First-principles data

[Sb(OH)2(H2O)2]⁺ dissolved in water, sawhorse geometry, spin singlet / ωB97M-V/SMD//B3LYP-D4 with no outer waters / IAO partial charge of Sb: 1.69 e / average IAO charge per hydroxide ligand: -0.52 e / average IAO charge per water ligand: 0.17 e / q_IAO(most positive H): 0.442 e
aqueous-phase [SbCl(OH)2], trigonal pyramid, spin singlet / ωB97M-V/SMD//B3LYP-D4 with no outer waters / IAO partial charge of Sb: 1.55 e / IAO charge on the Cl ligand: -0.51 e / average IAO charge per hydroxide ligand: -0.52 e / q_IAO(most positive H): 0.398 e
[SbOCl(OH)4]²⁻ anion in water, octahedral, S = 0 / ωB97M-V/SMD//B3LYP-D4 with no outer waters / IAO partial charge of Sb: 2.23 e / IAO charge on the Cl ligand: -0.64 e / net charge on the oxo O atom from IAO population analysis: -1.24 e / average IAO charge per hydroxide ligand: -0.59 e / q_IAO(most positive H): 0.386 e
[SbF5]²⁻ anion in water, distorted square-based pyramid, 2S+1 = 1 / ωB97M-V/SMD//B3LYP-D4 with no outer waters / IAO partial charge of Sb: 1.70 e / mean IAO ligand charge ⟨q(F)⟩: -0.74 e
[Sb(HPO4)(OH)2(H2O)]⁻ dissolved in water, seesaw, singlet, ligand bound by 1 phosphoryl O, protonated at phosphoryl O; ligand, in any protonation state: phosphate / ωB97M-V/SMD//B3LYP-D4 with no outer waters / IAO partial charge of Sb: 1.62 e / IAO charge on the HPO4 ligand: -1.63 e / net IAO charge on the coordinated water molecule: 0.09 e / average IAO charge per hydroxide ligand: -0.54 e / q_IAO(most positive H): 0.424 e